Calculated properties

With rev-vdW-DF2//r2SCAN+rVV10, we obtain for the reaction O(surface) + Cl2(g) → 2 Cl(surface) + 1/2 O2(g) on clean hexagonal La₂O₃(0001) surface after substitution of 0.8 O nm⁻² by 2 Cl each (surface unit cell of 1.20 nm²) (remark: not checked against measurements) an integral reaction energy at this coverage, averaged from zero coverage of -1.62 eV.

With RPBE//r2SCAN+rVV10, we obtain for the reaction HCl(g) → HCl(surface, split or whole) on hydroxylated α-Al2O3(1-102), with 4.1 terminal OH and 4.1 bridging OH per nm², after adsorbing 3.3 HCl per nm² (surface unit cell of 1.22 nm²) (remark: not checked against measurements; the starting surface has a lower form) an integral reaction energy at this coverage, averaged from zero coverage of -1.24 eV and an interval-averaged reaction energy (coverage from 1.6/nm² to the current coverage) of -1.05 eV.

Calculations on the reaction OH(surface) + HF(g) → F(surface) + H2O(g) on rearranged form of hydroxylated tetragonal SrTiO3(001), SrO-ended, with OH that bridge two Sr and lattice OH, after replacing 6.6 OH per nm² by F (1.21 nm² cell) with RPBE//r2SCAN+rVV10 (remark: not checked against measurements) yield an integral reaction energy at this coverage, averaged from zero coverage of -0.74 eV and an interval-averaged reaction energy (coverage from 5.0/nm² to the current coverage) of -0.69 eV.

Calculations on the reaction H(surface) + 1/2 Cl2(g) → Cl(surface) + 1/2 H2(g) on 4H-SiC(000-1), with one H on each top C atom, after replacing 9.2 H per nm² by Cl (0.98 nm² cell) with r2SCAN+rVV10 (remark: this method missed its lab check on metals; a rebuilt layer, which a real surface needn't reach; on the hexagonally stacked one of this polytype's two terraces) yield an integral reaction energy at this coverage, averaged from zero coverage of 0.00 eV.

With r2SCAN+rVV10, we obtain for the reaction O(g) → O(surface) on O adsorbed on clean InP(110), coverage 24.5 nm⁻² (surface unit cell of 1.47 nm²) (remark: this method missed its lab check on metals; a rebuilt layer, which a real surface needn't reach) an integral reaction energy at this coverage, averaged from zero coverage of -5.94 eV.

With r2SCAN+rVV10, we obtain for the reaction OH(surface) + 1/2 Br2(g) → Br(surface) + 1/2 O2(g) + 1/2 H2(g) on β-Si₃N₄(0001) terminated by 6.0 OH and 6.0 NH per nm², after substitution of 2.0 OH per nm² by Br (surface unit cell of 1.50 nm²) (remark: not checked against measurements; the starting surface has a lower form) an integral reaction energy at this coverage, averaged from zero coverage of 2.29 eV.

With RPBE//r2SCAN+rVV10, we obtain for the reaction 1/2 F2(g) → F(surface) on restructured form of adsorbate-free C54-TiSi₂(001) after adsorbing 30.6 F per nm² (surface unit cell of 1.57 nm²) (remark: not checked against measurements; a rebuilt layer, which a real surface needn't reach) an integral reaction energy at this coverage, averaged from zero coverage of -3.68 eV and an interval-averaged reaction energy (coverage from 23.0/nm² to the current coverage) of -3.55 eV.

With rev-vdW-DF2//r2SCAN+rVV10, we obtain for the reaction 1/2 F2(g) → F(surface) on initially bare Ag(100), after adsorbing 9.0 F per nm² (1.33 nm² cell) (remark: r2SCAN+rVV10 missed its lab check) an integral reaction energy at this coverage, averaged from zero coverage of -2.44 eV and an interval-averaged reaction energy (coverage from 6.0/nm² to the current coverage) of -2.13 eV.

With RPBE//r2SCAN+rVV10, we obtain for the reaction HF(g) → HF(surface, split or whole) on α-quartz SiO₂(0001) with 9.7 F per nm², after adsorption of 1.4 HF per nm² (surface unit cell of 1.44 nm²) (remark: not checked against measurements; a rebuilt layer, which a real surface needn't reach) an integral reaction energy at this coverage, averaged from zero coverage of -0.29 eV and an interval-averaged reaction energy (coverage from 0.7/nm² to the current coverage) of -0.33 eV.

With HSE06//r2SCAN+rVV10, we obtain for the reaction H(g) → H(surface) on initially bare Si0.5Ge0.5(100), with buckled dimers (p(2×2)), after adsorbing 13.1 H per nm² (1.23 nm² cell) (remark: r2SCAN+rVV10 missed its lab check on metals; a rebuilt layer, which a real surface needn't reach; one random arrangement of the alloy) an integral reaction energy at this coverage, averaged from zero coverage of -2.69 eV.

With r2SCAN+rVV10, we obtain for the reaction H(surface) + 1/2 I2(g) → I(surface) + 1/2 H2(g) on mixed H/I-terminated Si(110), made from the one-H-per-top-Si-atom surface by replacing 7.2 H per nm² with I (surface unit cell of 1.25 nm²) (remark: this method missed its lab check on metals; a rebuilt layer, which a real surface needn't reach) an integral reaction energy at this coverage, averaged from zero coverage of -0.70 eV.

With r2SCAN+rVV10, we obtain for the reaction S(g) → S(surface) on initially bare CoSi2(111), ending in a Si-Co-Si trilayer, after adsorbing 12.8 S per nm² (1.10 nm² cell) (remark: not checked against measurements; a rebuilt layer, which a real surface needn't reach) an integral reaction energy at this coverage, averaged from zero coverage of -4.20 eV.

Calculations on the reaction O(surface) + 2 HF(g) → 2 F(surface) + H2O(g) on rearranged form of fluorinated β-Ga2O3(010), with terminal F and bridging F, after replacing 0.7 O per nm² by 2 F each (1.37 nm² cell) with r2SCAN+rVV10 (remark: not checked against measurements; a rebuilt layer, which a real surface needn't reach) yield an integral reaction energy at this coverage, averaged from zero coverage of -0.64 eV.

Calculations on the reaction H2O(g) → O(surface) + H2(g) on Ge(110), with one H on each top Ge atom, after adsorbing 1.5 O per nm² (1.36 nm² cell) with r2SCAN+rVV10 (remark: this method missed its lab check on metals) yield an integral reaction energy at this coverage, averaged from zero coverage of -0.16 eV.

Calculations on the reaction HF(g) → HF(surface, split or whole) on initially bare rutile SnO2(110), after adsorbing 1.6 HF per nm² (1.29 nm² cell) with HSE06//r2SCAN+rVV10 (remark: not checked against measurements; sensitive to the slab's thickness) yield an integral reaction energy at this coverage, averaged from zero coverage of -2.03 eV and an interval-averaged reaction energy (coverage from 0.8/nm² to the current coverage) of -2.06 eV.

With RPBE//r2SCAN+rVV10, we obtain for the reaction H2O(g) → O(surface) + H2(g) on O/Ta(110) with 26.1 O atoms nm⁻² adsorbed on the originally clean surface (surface unit cell of 0.92 nm²) (remark: r2SCAN+rVV10 missed its lab check; a rebuilt layer, which a real surface needn't reach) an integral reaction energy at this coverage, averaged from zero coverage of -1.54 eV.